* orthorhombic ScSi in Cmcm, #63, (100)-oriented surface, axes: 4.0 × 9.9 × 3.7 Å: r2SCAN+rVV10//rev-vdW-DF2 (remark: not checked against measurements) vacuum work function 3.83 eV
* TiN in Fm-3m, (112) surface, unreconstructed, vicinal to N-ended (111), lowest-energy edge termination in PBEsol at midway chemical potentials, whose least coordinated atom is N with 3 neighbours, with 0.33 fewer N atoms per period than the crystal and its terraces would have: RPBE on rescaled PBEsol geometries (remark: not checked against measurements) vacuum work function 5.14 eV; vs expt.: TiN (Fm-3m): work function = 4.7 eV
* PtSi in Pnma, (111) surface, outer planes as cut: Pt/Si/Si/Pt at depths of 0.0/0.1/0.2/0.3 Å, axes: 5.7 × 3.6 × 6.0 Å: RPBE//rev-vdW-DF2 (remark: not checked against measurements) vacuum work function 4.63 eV; vs expt.: PtSi (Pnma): work function = 5.4 eV (300 K)
* orthorhombic Ni2Si in Pnma, #62, (101)-oriented surface, outer planes as cut: Ni/Si/Ni/Ni at depths of 0.0/0.3/0.5/0.6 Å, axes: 5.0 × 3.7 × 7.0 Å: rev-vdW-DF2 (remark: not checked against measurements) vacuum work function 5.09 eV; vs expt.: Ni2Si (Pnma): work function = 4.94 eV
* tetragonal ZrAl3 in I4/mmm, #139, (101)-oriented surface, outer planes as cut: Al/Al/Zr/Al at depths of 0.0/0.5/1.0/1.5 Å, axes: 4.0 × 4.0 × 17.3 Å: r2SCAN+rVV10//rev-vdW-DF2 (remark: not checked against measurements) vacuum work function 4.18 eV; vs expt.: ZrAl3 (phase not stated): work function = 3.31 eV (1400 K, approximate)
* cubic W in Im-3m, #229, (3 3 -2) free surface, off-cut from (110), not reconstructed: RPBE on rescaled PBEsol geometries (remark: not checked against measurements) vacuum work function 4.07 eV
* Cu(111) with a quarter monolayer of I: GGA-PBEsol (remark: the added element's arrangement is assumed) vacuum work function 4.62 eV
* cubic Ta in Im-3m, #229, (3 2 -1) free surface, off-cut from (110), not reconstructed: RPBE on rescaled PBEsol geometries (remark: not checked against measurements) vacuum work function 4.00 eV